DFT results

OH-terminated amorphous Al₂O₃ (7.2 OH nm⁻²), reaction O-H* + AlMe2(OiPr) → O-AlMe(OiPr)* + CH4 (AlMe2(OiPr) = isopropoxodimethylaluminium) at a full inhibitor layer of aniline (bound by aniline + OH* → C6H6N* + H2O; 4.5 per nm²), less one molecule per cell,, 1.11 nm² cell, gas at 10 Pa
functional: transition-state theory on r²SCAN+rVV10
remark: not checked against measurements; an unconfirmed saddle; one patch of a glass that a learned potential made; other bonds change too; the slab has a lower form; with estimated vibrations
kB T² d ln k/dT for the reaction from the adsorbed state at 250 °C: 0.54 eV
log10 of the forward prefactor in s⁻¹ at 250 °C, with the adsorbed state as the initial state: 12.5
lg(k/s⁻¹) for the reaction starting from the adsorbed state, 250 °C: 7.2
log10 kr (reverse reaction, kr in s⁻¹) at 250 °C: 2.5
lg of the reactive collision probability at the surface at 250 °C: -6.5

methylated amorphous SiO2 (a model of SiOCH), with 2.8 Si-CH3 and 1.4 OH per nm², reaction O-H* + AlHMe2 → O-AlMe2* + H2 (AlHMe2 = hydridodimethylaluminium), 1.45 nm² cell, gas at 10 Pa
functional: transition-state theory on optB88-vdW//r²SCAN+rVV10
remark: r2SCAN+rVV10 missed its lab check on sticking probabilities; one patch of a glass that a learned potential made; the slab may have a lower form
kB T² d ln k/dT for the reaction from the adsorbed state at 250 °C: 0.28 eV
lg(k/s⁻¹) for the reaction starting from the adsorbed state, 250 °C: 10.1
log10 kr (reverse reaction, kr in s⁻¹) at 250 °C: -1.2
lg of the reactive collision probability at the surface at 250 °C: 0.0

amorphous Si3N4 with 4.3 NH2 and 4.3 NH per nm², reaction [C4H7O2]* + Mo(CO)6 → [C4H7O2]Mo(CO)5* + CO at a full inhibitor layer of butanoic acid (bound by nPrCOOH + NH2* → C4H7O2* + NH3; 4.3 per nm²), less one molecule per cell,, 1.16 nm² cell, gas at 10 Pa
functional: transition-state theory on r²SCAN+rVV10
remark: not checked against measurements; its edge-sharing tetrahedra may be unusually reactive; one patch of a glass that a learned potential made; the slab has a lower form; with estimated vibrations
kB T² d ln k/dT for the reaction from the adsorbed state at 250 °C: 1.40 eV
log10 of the forward prefactor in s⁻¹ at 250 °C, with the adsorbed state as the initial state: 12.3
lg(k/s⁻¹) for the reaction starting from the adsorbed state, 250 °C: -1.1
log10 kr (reverse reaction, kr in s⁻¹) at 250 °C: 8.2
lg of the reactive collision probability at the surface at 250 °C: -12.4

bare Ru(0001) slab, reaction RuCp2 → C10H9Ru* + H* (by C-H scission; RuCp2 = bis(cyclopentadienyl)ruthenium) at a full inhibitor layer of trimethoxy(propyl)silane (bound by Si(nPr)(OMe)3 → SiC6H15O3* + ½ H2; 1.9 per nm²), less one molecule per cell,, 1.57 nm² cell, gas at 10 Pa
functional: transition-state theory on rev-vdW-DF2//r²SCAN+rVV10
remark: not checked against measurements; from a constrained structure, not a true saddle; the top may be a constrained point on the way into the layer; with estimated vibrations
kB T² d ln k/dT for the reaction from the adsorbed state at 250 °C: 0.73 eV
lg(k/s⁻¹) for the reaction starting from the adsorbed state, 250 °C: 5.0
log10 kr (reverse reaction, kr in s⁻¹) at 250 °C: -3.6
lg of the reactive collision probability at the surface at 250 °C: -3.7

bare Co(0001) slab, reaction [C6H5N]H* + HfCl4 → [C6H5N]HfCl3* + HCl at a full inhibitor layer of aniline (bound by aniline → C6H6N* + ½ H2; 2.0 per nm²), 1.47 nm² cell, gas at 10 Pa
functional: transition-state theory on rev-vdW-DF2//r²SCAN+rVV10
remark: not checked against measurements; from a constrained structure, not a true saddle; the true top may be higher; with estimated vibrations
kB T² d ln k/dT for the reaction from the adsorbed state at 250 °C: 1.29 eV
lg(k/s⁻¹) for the reaction starting from the adsorbed state, 250 °C: 0.7
lg of the reactive collision probability at the surface at 250 °C: -0.4